Simulation summary

| Compound | Theory | Result |
|---|---|---|
| V3B4 (001) on a BaI2 (100) substrate | r²SCAN+rVV10 | shortest nearest-neighbor distance across the interface 2.73 Å; interface dipole 0.323 eV |
| LaZn5 (11-21) on a BAs (110) substrate | r²SCAN+rVV10 | shortest nearest-neighbor distance across the interface 2.12 Å; interface dipole -1.43 eV |
| Sc2C (01-11) on a SiB3 (010) substrate | r²SCAN+rVV10 | shortest nearest-neighbor distance across the interface 1.74 Å; interface dipole -1.95 eV |
| SrNbO3 (010) on a CaS (100) substrate | r²SCAN+rVV10 | shortest nearest-neighbor distance across the interface 2.51 Å; interface dipole -0.775 eV |
| CoSi2 (111) on a NiSb (0001) substrate, coincidence cell 4 | r²SCAN+rVV10 | shortest nearest-neighbor distance across the interface 2.29 Å; contact potential 0.571 eV |
| Pm-3n Nb3Sn(111) on P42/nmc ZrO2(101) | r²SCAN+rVV10 | shortest nearest-neighbor distance across the interface 2.00 Å; interface dipole -0.420 eV |
| CoB (001) on a Zn2SnO4 (011) [spinel (111)] substrate, coincidence cell 2 | r²SCAN+rVV10 | shortest nearest-neighbor distance across the interface 1.34 Å; interface dipole -0.988 eV |
| Pt (110) on a LaGaO3 (100) substrate, coincidence cell 2 | r²SCAN+rVV10 | shortest nearest-neighbor distance across the interface 1.98 Å; interface dipole 0.404 eV |